Calculated properties

At the transition-state theory on rev-vdW-DF2//r2SCAN+rVV10 level, MoCl5 adsorbed on m-HfO2(-111) with surface hydroxyls present as bridging OH (2.3 nm⁻²) and terminal OH (2.3 nm⁻²) (lateral cell area 1.31 nm², under 10 Pa of gas) (remark: not checked against measurements; includes a rearrangement of the surface) shows a base-10 logarithm of the equilibrium fractional coverage of the intact adsorbate at 250 °C, without reactions of 0.0.